DFT results

With r2SCAN+rVV10, we obtain for a free-standing (001) film of 6 cation layers cut from polar orthorhombic (Pca21) Hf0.5Zr0.5O2 (polar axis c, Hf and Zr in alternate planes, with 1 H2O taken up on each face per 26 Å² cell, faces named by its polarization as cut) (remark: not checked against measurements; the film left that phase as it relaxed, and what it became depends on the search) an average Bader charge per cation in cation layer 1 from the P+ surface of 2.64 e, an average Bader charge per cation in cation layer 2 from the P+ surface of 2.66 e, an average Bader charge per cation in cation layer 3 from the P+ surface of 2.66 e, an average Bader charge per cation in cation layer 4 from the P+ surface of 2.66 e, an average Bader charge per cation in cation layer 5 from the P+ surface of 2.66 e and an average Bader charge per cation in cation layer 6 from the P+ surface of 2.64 e.
With r2SCAN+rVV10, we obtain for a free-standing (211) film of 3 cation layers cut from antipolar orthorhombic (Pbca) ZrO2 (indexed on a 10.1 × 5.3 × 5.1 Å cell, bare) (remark: not checked against measurements) an average Bader charge on the cations of cation plane 1, counting inwards from the surface (mean of the two sides) of 2.65 e and an average Bader charge on the cations of cation plane 2, counting inwards from the surface (mean of the two sides) of 2.68 e.